## NeP2 in P-3m1
r2SCAN+D4 results
total magnetic moment per atom: 0.00 μB per atom

## Mg2CdZn2Se5 in Imm2
r2SCAN+rVV10 results
total magnetic moment per atom: 0.00 μB per atom

## BaZrTeO6 in P-31c
DFT-HSE06 results
total magnetic moment per atom: 0.00 μB per atom

## Mo6Fe7 in R-3m
DFT-r2SCAN results
total magnetic moment per atom: 0.00 μB per atom

## Ta2Nb10RhAu3 in Pmmm
DFT-r2SCAN results
total magnetic moment per atom: 0.00 μB per atom

## Nb2AuAl3 in P4/mmm
DFT-r2SCAN results
total magnetic moment per atom: 0.00 μB per atom

## sulvanite-type copper vanadium telluride
r2SCAN+rVV10 results
total magnetic moment per atom: 0.00 μB per atom

## AgCr2Te4 in Fd-3m
DFT-r2SCAN results
total magnetic moment per atom: 0.81 μB per atom

## ZnSc2O4 in Fd-3m
DFT-HSE06 results
total magnetic moment per atom: 0.00 μB per atom

## strontium gallium tantalate (Sr2GaTaO6) in I4/m
PBE0 results
total magnetic moment per atom: 0.00 μB per atom

## YThAs2 in I4_1/amd
r2SCAN+rVV10 results
total magnetic moment per atom: 0.00 μB per atom

## Sr2MgGe2O7 melilite
r2SCAN+rVV10 results
total magnetic moment per atom: 0.00 μB per atom